Calculations on neutral Co on the Ge site (Co_Ge) (site 3 of 3) in Co8Ge5Si3 (R3, No. 146) (supercell size: 32 atoms) with optPBE-vdW yield a density of states within about 0.4 eV of the Fermi level of 0.660 states/eV per atom, a spin polarisation near the Fermi level of -24.91 %, a net spin moment of the cell of 5.034 μB and a largest spin moment on one atom of 1.691 μB.
Calculations on a neutral vacancy on the N sublattice (V_N) (next to 3 Cr and 3 Ti) in Ti3Cr2C2N3 (R-3m, No. 166) (supercell size: 40 atoms) with DFT-PBEsol (remark: doubtful) yield a density of states within about 0.4 eV of the Fermi level of 0.541 states/eV per atom, a spin polarisation near the Fermi level of 13.78 %, a net spin moment of the cell of 5.485 μB and a largest spin moment on one atom of 1.467 μB.
Calculations on TaRh(001) surface (Pmma, No. 51) (film thickness 9.6 Å) with DFT (r2SCAN) yield a density of states within about 0.4 eV of the Fermi level of 0.883 states/eV per atom.
Calculations on YNi2Zn4 (P42/mnm, No. 136) with DFT (r2SCAN) yield a density of states within about 0.4 eV of the Fermi level of 0.411 states/eV per atom.
Calculations on neutral B on the N site (B_N) in SrRh2B2N (I4/mmm, No. 139) (supercell size: 30 atoms) with r²SCAN+SOC yield a density of states within about 0.4 eV of the Fermi level of 0.304 states/eV per atom.
With DFT-PBEsol, we obtain for a neutral Mo vacancy in TaMo4Si3 (C2/c) (32-atom cell) a density of states within about 0.4 eV of the Fermi level of 0.626 states/eV per atom.
Calculations on Mg substituting for Pd in PdAl (P213) (1 in 16) with r²SCAN+SOC yield a density of states within about 0.4 eV of the Fermi level of 0.173 states/eV per atom.
With DFT (LDA), we obtain for P-site Bi (Bi_P) in Ca5SbP2 (Fmmm, No. 69) (site fraction 1/8) a density of states within about 0.4 eV of the Fermi level of 0.294 states/eV per atom.
With hybrid DFT (HSE06), we obtain for a neutral vacancy on the Y sublattice (V_Y) (next to 1 Cu and 6 Pd) in Y4Pd3Cu (Pmm2, No. 25) (supercell size: 32 atoms) a density of states within about 0.4 eV of the Fermi level of 0.565 states/eV per atom.
With LDA (VWN), we obtain for Al-site Tl (Tl_Al) in YGaAl2 (P4/mmm, No. 123) (site fraction 1/16) a density of states within about 0.4 eV of the Fermi level of 0.363 states/eV per atom.
Calculations on SrMg6Sn2 (P4/mmm, No. 123) with DFT (r2SCAN) yield a density of states within about 0.4 eV of the Fermi level of 0.333 states/eV per atom.
With DFT (r2SCAN), we obtain for neutral In on the Yb site (In_Yb) in YbCoIn5 (P4/mmm, No. 123) (supercell size: 28 atoms) (remark: doubtful: the average over energy may be far from the value at the Fermi level itself, and can even change the other way) a density of states within about 0.4 eV of the Fermi level of 1.066 states/eV per atom.